## theta-Al₂O₃ (C2/m, No. 12), (100) slab, t_film = 11.5 Å
HSE06@PBE results
electron affinity (EA): 2.15 eV
measured: Al2O3 (phase not stated): electron affinity 1.92 eV

## TiNb₃Ru₆Al₂ (P3̄m1, No. 164), (101̄0) slab, t_film = 3.8 Å
DFT (PBEsol) results
average nearest-neighbour interatomic distance: 2.462 angstrom
film thickness t from the outermost nuclear positions: 2.450 angstrom
shortest interatomic distance: 2.327 angstrom

## Ta₂AsP (Imm2, No. 44), (010) slab, t_film = 8.5 Å
DFT (PBE) results
average DOS within approximately ±0.2 eV of the Fermi level: 0.660 states/eV per atom

## TiTa₂NbC₄ (R3m, No. 160), V(Ti)[0], 32-atom simulation cell, with respect to the elemental phases
PET-MAD-S 1.6 (machine-learned potential) results
defect formation enthalpy ΔHf: 6.40 eV

## InAlAsSb (R3m, No. 160), (112̄0) slab, t_film = 6.5 Å
DFT (PBEsol) results
average nearest-neighbour interatomic distance: 2.574 angstrom
film thickness t from the outermost nuclear positions: 5.188 angstrom
shortest interatomic distance: 2.464 angstrom

## In₄NP₂As (R3m, No. 160), (112̄0) slab, t_film = 8.2 Å
DFT-LDA results
electron affinity (EA): 4.53 eV

## Y₆InAlN₈ (C2/m, No. 12), C(N) (site 3 of 4), with 12.5% carbon
DFT (PBEsol) results
total spin magnetic moment of the cell: 0.928 μ_B
largest local magnetic moment (spin contribution): 0.411 μ_B

## MnCrIr₆Si₈ (R3, No. 146)
DFT (PBEsol) results
ΔHf: -0.55 eV per atom

## m-ZrO₂, (001) slab, t_film = 5.3 Å
DFT (PBE) results
average nearest-neighbour interatomic distance: 1.995 angstrom
film thickness t from the outermost nuclear positions: 4.509 angstrom
shortest interatomic distance: 1.980 angstrom

## Li3AlGa2S6 (C2), sheet, 3 layers
HSE06@PBE results
calculated smallest direct gap: 3.175 eV

## zinc-blende CdS (F-43m)
RPBE+D3 results
hole effective mass mh* harmonically averaged over directions: 0.325 m0
measured: CdS (P63mc): hole mass 0.8 m_e (density-of-states)

## InGaTe2 (P4/mmm)
r2SCAN+SOC results
average DOS within approximately ±0.4 eV of the Fermi level: 0.381 states/eV per atom

## tetragonal WSi2 (I4/mmm), Nb substituting for W, under +2% of biaxial strain in the (001) plane, 1 in 9
DFT (PBEsol) results
lattice parameter a: 3.266 angstrom
unit-cell edge length c: 7.809 angstrom
average nearest-neighbor distance at the 10-coordinate dopant site: 2.649 angstrom
change in average atomic volume: 0.518 %

## Hf₂CN (Pmmn, No. 59), (010) slab, t_film = 9.2 Å
DFT (PBE) results
average nearest-neighbour interatomic distance: 2.210 angstrom
film thickness t from the outermost nuclear positions: 6.955 angstrom
shortest interatomic distance: 2.110 angstrom

## ZrTiN2 (R-3m), neutral Zr-on-Ti antisite, 28-atom cell, from the pure elements
DFT-LDA results
defect formation enthalpy ΔHf: 0.16 eV

## NiSi (Pmmn), (001) surface, 18.7 Å film
DFT (PBEsol) results
electron work function: 4.60 eV
measured: NiSi (Pnma): work function 4.84 eV (approximate value)

## MgZnCd₂F₈ (Immm, No. 71)
GLLB-SC results
remark: doubtful
hole effective mass mh* harmonically averaged over directions: 2.468 m0

## Janus PtSSe, Cl(S), with 11.1% chlorine
DFT-LDA results
average DOS within approximately ±0.4 eV of the Fermi level: 0.267 states/eV per atom

## Bi2O2Te (I4/mmm)
DFT (PBE) results
average DOS within approximately ±0.4 eV of the Fermi level: 0.062 states/eV per atom

## W₅Ge₄Si₆ (P1, No. 1), V(Ge)[0] (site 2 of 4), 30-atom simulation cell, with respect to the elemental phases
PET-OMAD-S (machine-learned potential) results
defect formation enthalpy ΔHf: 1.53 eV

## NiCuAl₂ (P4/mmm, No. 123)
DFT (PBE) results
lattice parameter a: 2.924 angstrom
unit-cell edge length c: 5.951 angstrom
crystallographic density Dx: 5.752 g/cm^3
average nearest-neighbour interatomic distance: 2.527 angstrom
shortest interatomic distance: 2.506 angstrom

## SnSiS₂Se₂ (P1, No. 1)
MACE-MPA-0 (machine-learned potential) results
ΔHf: -0.44 eV per atom

## InAlNSb (R3m)
PET-MAD-S 1.6 (machine-learned potential) results
lowest q = 0 optical phonon frequency ν_opt (minus sign if imaginary): 71.78 1/cm

## Ga2AsBi (R3m), neutral Ga interstitial, 28-atom cell
DFT-LDA results
largest displacement of a host atom: 0.125 angstrom